Formula  Symmetry  System  Theory  Surface energy [J/m²]
BaHgS$_2$  Pmc2$_1$  (121) facet  r2SCAN+rVV10  0.57
HfMo$_7$  C2/m  (110) facet  r²SCAN  3.18